First-principles data

[PET-MAD-S 1.6 (machine-learned potential)] LaO3Y [P3m1], +2% equibiaxial strain in (0001): energy relative to the unstrained structure = 8.688 meV atom⁻¹, average in-plane stress (σxx + σyy)/2 (tensile > 0) = 4.542 GPa
[PET-OMat-S (machine-learned potential)] GeSn [P3m1], +2.4% equibiaxial strain in (0001): energy relative to the unstrained structure = 10.25 meV atom⁻¹, average in-plane stress (σxx + σyy)/2 (tensile > 0) = 2.155 GPa
[GGA-PBE] AlAs2Ga3P2 [Pm], +0.8% equibiaxial strain in (001): energy relative to the unstrained structure = 1.254 meV atom⁻¹, average in-plane stress (σxx + σyy)/2 (tensile > 0) = 1.213 GPa
[GGA-PBE] HgMgO4Zn2 [P3m1], applied [0001]–[1-100] shear of +6.75%: energy relative to the unstrained structure = 4.082 meV atom⁻¹, shear stress σs = 1.580 GPa
[revPBE+D3(BJ)] MgO2Zn [R-3m], +1% equibiaxial strain in (0001): energy relative to the unstrained structure = 1.768 meV atom⁻¹, average in-plane stress (σxx + σyy)/2 (tensile > 0) = 3.401 GPa
[GGA-PBE] AsCsH2O4 [P21/m], under uniaxial strain of +0.5% in the [100] direction: energy relative to the unstrained structure = 0.025 meV atom⁻¹, applied uniaxial stress (σ > 0 for tension) = 0.297 GPa
[Stillinger-Weber (force field)] HgZnS2 [P63mc], +1.6% uniaxial strain along [11-20]: energy relative to the unstrained structure = 1.521 meV atom⁻¹, applied uniaxial stress (σ > 0 for tension) = 1.375 GPa
[MACE-MPA-0 (machine-learned potential)] GeSi11 [Pmm2], +1% uniaxial strain along [010]: energy relative to the unstrained structure = 0.789 meV atom⁻¹, applied uniaxial stress (σ > 0 for tension) = 1.232 GPa
[PET-OMat-S+D3(BJ) (machine-learned potential)] cubic O3Y2, -1.5% (001) biaxial strain, out-of-plane dimension fixed: energy relative to the unstrained structure = 6.899 meV atom⁻¹, average in-plane stress (σxx + σyy)/2 (tensile > 0) = -5.114 GPa
[PET-OMAD-S (machine-learned potential)] Ge2Pd6Si [P-6], applied [0001]–[11-20] shear of +2.25%: energy relative to the unstrained structure = 1.663 meV atom⁻¹, shear stress σs = 1.641 GPa
[r²SCAN] O3PbTi [P4mm], +2.4% equibiaxial strain in (001): energy relative to the unstrained structure = 6.058 meV atom⁻¹, average in-plane stress (σxx + σyy)/2 (tensile > 0) = 3.737 GPa
[GGA-PBE] SiTi [Cmmm], +3% equibiaxial strain in (001) (remark: doubtful): energy relative to the unstrained structure = 12.77 meV atom⁻¹
[PET-OMat-S (machine-learned potential)] LiInO2 [I41/amd], +2.4% biaxial strain in the (100) plane: energy relative to the unstrained structure = 4.920 meV atom⁻¹, average in-plane stress (σxx + σyy)/2 (tensile > 0) = 2.798 GPa
[GGA-PBEsol] MoW [Cmme], +3% equibiaxial strain in (100) (remark: doubtful): energy relative to the unstrained structure = 44.84 meV atom⁻¹
[GGA-PBEsol] Hg6SeTe5 [P3m1], applied [1-100]–[0001] shear of +1.2%: energy relative to the unstrained structure = 0.183 meV atom⁻¹, shear stress σs = 0.145 GPa
[GGA-PBEsol] AuIn4 [Ccce], +2% equibiaxial strain in (010) (remark: doubtful): energy relative to the unstrained structure = 3.916 meV atom⁻¹
[SevenNet-l3i5 (machine-learned potential)] C7Si5 [Cm], +1% equibiaxial strain in (010): energy relative to the unstrained structure = 1.501 meV atom⁻¹, average in-plane stress (σxx + σyy)/2 (tensile > 0) = 2.171 GPa
[GGA-PBEsol] AlCu2GaO4 [P-3m1], +1% equibiaxial strain in (0001): energy relative to the unstrained structure = 1.757 meV atom⁻¹, average in-plane stress (σxx + σyy)/2 (tensile > 0) = 2.980 GPa
[PET-MAD-S 1.6 (machine-learned potential)] GeHfO8SiZr [I-4m2], +2.4% equibiaxial strain in (001): energy relative to the unstrained structure = 14.58 meV atom⁻¹, average in-plane stress (σxx + σyy)/2 (tensile > 0) = 8.188 GPa
[PET-MAD-S 1.6 (machine-learned potential)] GeSn5 [Cm], +3.6% equibiaxial strain in (010): energy relative to the unstrained structure = 16.76 meV atom⁻¹, average in-plane stress (σxx + σyy)/2 (tensile > 0) = 2.209 GPa
[PET-OMat-S (machine-learned potential)] W2N [P-31m], +2% biaxial strain in the (0001) plane: energy relative to the unstrained structure = 8.055 meV atom⁻¹, average in-plane stress (σxx + σyy)/2 (tensile > 0) = 4.718 GPa
[PET-OMat-S (machine-learned potential)] OsSb2 [Pnnm], +2% uniaxial strain along [100]: energy relative to the unstrained structure = 4.894 meV atom⁻¹, applied uniaxial stress (σ > 0 for tension) = 3.578 GPa
[PET-OMAD-S (machine-learned potential)] BaSrHf2O6 [P4/mmm], +1.5% biaxial strain in the (110) plane, other dimensions held: energy relative to the unstrained structure = 7.434 meV atom⁻¹, average in-plane stress (σxx + σyy)/2 (tensile > 0) = 5.460 GPa
[PET-OMAD-S (machine-learned potential)] SiSn [Cm], -1% equibiaxial strain in (100): energy relative to the unstrained structure = 1.778 meV atom⁻¹, average in-plane stress (σxx + σyy)/2 (tensile > 0) = -1.106 GPa